Within r²SCAN, the recoil ejection of H from the surface of initially bare Si(100), with buckled dimers (p(2×2)), then modified (added H: 6.8 per nm²) (kick along the outward normal to the H atom, which has 1 H-Si bond to the surface and is outermost, 1.18 nm² cell at 0 K) is found to have an initial length of the H–Si bond to the surface of 1.49 Å and a QTAIM charge of the kicked H atom prior to the kick of -0.61 e.